First-principles data

formula; space group; method; calculated energy band gap [eV]
KTlSe2; I-4m2; DFT-HSE06; 1.02
RbKNa4As2; R-3m; DFT-HSE06; 1.19